DFT results

Calculations on La4Te2SeS (P2/m) with r2SCAN+rVV10 yield a C46 of 27.2 GPa.

Calculations on monoclinic RbNpTiO5 (C2/c) with r2SCAN+U yield a spin splitting between the valence band edges of 1.17 eV and a width of the fully spin-polarized energy window above the CBM of 0.80 eV.

Calculations on monoclinic Sr2HgBiAs (P2_1/m) with r2SCAN+rVV10 yield an average volume per atom of 33.2 Å³/atom.

With r²SCAN, we obtain for cubic ZrCoIrAl (F-43m) an electronic DOS at the Fermi energy of 0.29 per eV per atom.